{"compound": "Mg₂SiO₄ (magnesium orthosilicate)", "space_group": "No. 36", "method": "HSE06 hybrid DFT", "lattice constant a [Å]": 2.759, "lattice constant b [Å]": 9.376, "lattice constant c [Å]": 9.354}
{"compound": "Mg2TaAlB8", "space_group": "P6/mmm", "system": "neutral Ta vacancy, 48-atom cell, from the pure elements", "method": "DFT (PBEsol)", "formation energy [eV]": 4.1}
{"compound": "Ba₂Pt₃CuGe₄", "space_group": "No. 115", "system": "neutral Cu-on-Pt antisite defect (Cu_Pt) (4-fold site), cell size N_atoms = 30", "method": "r2SCAN+SOC", "density of states within about 0.4 eV of the Fermi level [states/eV per atom]": 0.479}
{"compound": "TiAuZn₂", "space_group": "No. 225", "method": "r2SCAN meta-GGA", "lattice constant a [Å]": 6.231, "density [g/cm³]": 10.31, "mean distance to the nearest neighbour [Å]": 2.698, "shortest distance between two atoms [Å]": 2.698}